short-circuited Pt(001)/BaTiO3(001)/Pt(001) capacitor with a tetragonal P4mm film, 17 cation planes thick, ending in BaO, fcc Pt strained to fit the film, abrupt single-domain model, with La in place of all the outermost cations at its top interface, polarized away from the top interface, reached by spontaneous reversal from the opposite polarity, at the interface that the polarization points away from by r2SCAN+rVV10 (remark: not checked against measurements) -> areal density of contacts from the film's La to the electrode's Pt 25.4 per nm², shortest length of contacts from the film's La to the electrode's Pt 3.34 Å, mean length of contacts from the film's La to the electrode's Pt 3.35 Å